harmonic transition-state theory on r2SCAN+rVV10//rev-vdW-DF2 predicts that the reaction C2H5* + O* → CH3CH* + OH* on the Rh(211) surface (remark: the same calculation in rev-vdW-DF2 missed its lab check on barriers; the slab's lower magnetic state isn't used) has a common logarithm of the rate constant of the forward reaction in s⁻¹ per site, at 200 °C and unit coverages of 1.7, a common logarithm of the rate constant of the forward reaction in s⁻¹ per site, at 300 °C and unit coverages of 3.5, a common logarithm of the rate constant of the forward reaction in s⁻¹ per site, at 400 °C and unit coverages of 4.8 and a log10 of the site-normalized backward rate constant in s⁻¹ at unit coverages, 300 °C of 0.4.
harmonic transition-state theory on optB88-vdW//rev-vdW-DF2 gives the reaction Ru(dmbd)(CO)* → Ru(CO)* + dmbd* on Ru(10-11) (dmbd: 2,3-dimethylbutadiene) (remark: the same calculation in rev-vdW-DF2 missed its lab check on barriers; close to its periodic image, so may depend on the cell's size; a much lower path may exist; no saddle, and the path may rise further) a decadic logarithm of the forward rate coefficient in s⁻¹ at 200 °C of 2.9, a decadic logarithm of the forward rate coefficient in s⁻¹ at 300 °C of 4.7, a decadic logarithm of the forward rate coefficient in s⁻¹ at 400 °C of 5.9 and a log10 of the site-normalized backward rate constant in s⁻¹ at unit coverages, 300 °C of 3.8.
harmonic transition-state theory on rev-vdW-DF2 gives the reaction Al(CH3)BrCl* → AlBrCl* + CH3* on Al/Sc-terminated Al3Sc(111) (remark: this method missed its lab check on barriers) a decadic logarithm of the forward rate coefficient in s⁻¹ at 200 °C of 2.9, a decadic logarithm of the forward rate coefficient in s⁻¹ at 300 °C of 4.5, a decadic logarithm of the forward rate coefficient in s⁻¹ at 400 °C of 5.6, a log10 of the site-normalized backward rate constant in s⁻¹ at unit coverages, 300 °C of 7.8 and a log10 of the reactive uptake coefficient per gas-surface collision at T = 300 °C of 0.0.
harmonic transition-state theory on optB88-vdW//rev-vdW-DF2 predicts that fluorine transfer from adsorbed MoF6 to the Si-terminated (10-11) surface of hexagonal MoSi2 to form adsorbed MoF5 (remark: the same calculation in rev-vdW-DF2 missed its lab check on barriers; the surface itself rearranges) has a decadic logarithm of the forward rate coefficient in s⁻¹ at 200 °C of 5.1, a decadic logarithm of the forward rate coefficient in s⁻¹ at 300 °C of 6.3, a decadic logarithm of the forward rate coefficient in s⁻¹ at 400 °C of 7.1, a log10 of the site-normalized backward rate constant in s⁻¹ at unit coverages, 300 °C of 0.8 and a log10 of the reactive uptake coefficient per gas-surface collision at T = 300 °C of 0.0.
harmonic transition-state theory on RPBE//rev-vdW-DF2 predicts that splitting of chemisorbed SiH2N(CH3)2 into adsorbed SiHN(CH3)2 and a hydrogen adatom on Si-terminated WSi2(112) with the tetragonal structure has a decadic logarithm of the forward rate coefficient in s⁻¹ at 200 °C of 8.1, a decadic logarithm of the forward rate coefficient in s⁻¹ at 300 °C of 9.0 and a decadic logarithm of the forward rate coefficient in s⁻¹ at 400 °C of 9.6.
harmonic transition-state theory on optB88-vdW//rev-vdW-DF2 gives Si2H6_ads + Cl_ads → SiH3SiH2_ads + HCl_ads over MnP-type RhSi(011) with Si termination (cell axes b < a < c) (remark: the same calculation in rev-vdW-DF2 missed its lab check on barriers; a lower minimum lies just before the saddle; further bonds break past the saddle) a common logarithm of the rate constant of the forward reaction in s⁻¹ per site, at 200 °C and unit coverages of 0.8, a common logarithm of the rate constant of the forward reaction in s⁻¹ per site, at 300 °C and unit coverages of 3.0 and a common logarithm of the rate constant of the forward reaction in s⁻¹ per site, at 400 °C and unit coverages of 4.5.
harmonic transition-state theory on RPBE//rev-vdW-DF2 predicts that the reaction SiCH3* + H* → CH4* + Si* on Si-terminated C54-TiSi2(111) has a common logarithm of the rate constant of the forward reaction in s⁻¹ per site, at 200 °C and unit coverages of -9.3, a common logarithm of the rate constant of the forward reaction in s⁻¹ per site, at 300 °C and unit coverages of -5.3 and a common logarithm of the rate constant of the forward reaction in s⁻¹ per site, at 400 °C and unit coverages of -2.5.
harmonic transition-state theory on optB88-vdW//rev-vdW-DF2 predicts that the reaction MoBr2* + H* → MoBr* + HBr* on the Mo(110) surface (remark: the same calculation in rev-vdW-DF2 missed its lab check on barriers; probably too high; only an estimate, as no saddle converged) has a common logarithm of the rate constant of the forward reaction in s⁻¹ per site, at 200 °C and unit coverages of -12.8, a common logarithm of the rate constant of the forward reaction in s⁻¹ per site, at 300 °C and unit coverages of -8.0 and a common logarithm of the rate constant of the forward reaction in s⁻¹ per site, at 400 °C and unit coverages of -4.7.
harmonic transition-state theory on r2SCAN+rVV10//rev-vdW-DF2 gives the reaction PF3* → PF2* + F* on Co(0001) (remark: the same calculation in rev-vdW-DF2 missed its lab check on barriers) a decadic logarithm of the forward rate coefficient in s⁻¹ at 200 °C of 1.4, a decadic logarithm of the forward rate coefficient in s⁻¹ at 300 °C of 3.4, a decadic logarithm of the forward rate coefficient in s⁻¹ at 400 °C of 4.8, a log10 of the site-normalized backward rate constant in s⁻¹ at unit coverages, 300 °C of 2.3 and a log10 of the reactive uptake coefficient per gas-surface collision at T = 300 °C of 0.0.
harmonic transition-state theory on optB88-vdW//rev-vdW-DF2 predicts that the reaction CHCH(O)CHC* + O* → CCHCH(C)O* + OH* on the Ir(111) surface (remark: the same calculation in rev-vdW-DF2 missed its lab check on barriers; a much lower path may exist) has a common logarithm of the rate constant of the forward reaction in s⁻¹ per site, at 200 °C and unit coverages of -1.9, a common logarithm of the rate constant of the forward reaction in s⁻¹ per site, at 300 °C and unit coverages of 0.8, a common logarithm of the rate constant of the forward reaction in s⁻¹ per site, at 400 °C and unit coverages of 2.7 and a log10 of the site-normalized backward rate constant in s⁻¹ at unit coverages, 300 °C of 3.4.
harmonic transition-state theory on RPBE//rev-vdW-DF2 predicts that cleavage of CH2C(CH)NC(CH3)NC(CH2)CH2* into CH2C(CH2)NC(CH3)NCCH2* and CH* on δ-Ni2Si(100) terminated by Ni (axis convention b < a < c) has a decadic logarithm of the forward rate coefficient in s⁻¹ at 200 °C of -0.1, a decadic logarithm of the forward rate coefficient in s⁻¹ at 300 °C of 2.3, a decadic logarithm of the forward rate coefficient in s⁻¹ at 400 °C of 4.0 and a log10 of the site-normalized backward rate constant in s⁻¹ at unit coverages, 300 °C of 9.2.
harmonic transition-state theory on RPBE//rev-vdW-DF2 gives the reaction Ta(CH3)3Cl* → Ta(CH3)3* + Cl* on Al-terminated Al3Ta(110) a decadic logarithm of the forward rate coefficient in s⁻¹ at 200 °C of 8.9, a decadic logarithm of the forward rate coefficient in s⁻¹ at 300 °C of 9.6, a decadic logarithm of the forward rate coefficient in s⁻¹ at 400 °C of 10.2 and a log10 of the site-normalized backward rate constant in s⁻¹ at unit coverages, 300 °C of 9.5.